Calculated properties

When Y3AgAl3Ge2 in P-62m is calculated with PBEsol (remark: without LO-TO splitting), the ω_max(Γ) is 294 cm⁻¹. When the V-W compound V2W in P6_3/mmc is calculated with PBEsol (remark: without LO-TO splitting), the ω_max(Γ) is 430 cm⁻¹. When LaPdGeN in P4/nmm is calculated with PET-MAD-S 1.6 (machine-learned potential) (remark: without LO-TO splitting), the ω_max(Γ) is 645 cm⁻¹. When the Mg-Rh-Pd compound Mg6Rh2Pd in P-3m1 is calculated with PET-OMAD-S (machine-learned potential) (remark: without LO-TO splitting), the ω_max(Γ) is 331 cm⁻¹.